Q: What does r2SCAN meta-GGA give for one additional S atom incorporated in an amorphous MoN matrix (in one cell, at the highest saddle of the easiest endless path, with nearby atoms N 1.91, Mo 2.31, Mo 2.33, Mo 2.33, Mo 2.61, Mo 2.90 Å away) (remark: a learned potential made the glass)?
A: The imaginary vibrational wavenumber of the sulfur atom in a frozen host matrix, lowest of three modes is 186 cm-1, the frequency of the second-lowest of the three sulfur vibrational modes with the host held fixed is 349 cm-1 and the S vibrational frequency (frozen host, highest of three modes) is 480 cm-1.